First-principles data

## NbAu3 (space group P63/mmc), in the unit cell of NbPd3
WC results
density of states within about 0.2 eV of the Fermi level: 1.088 states/eV per atom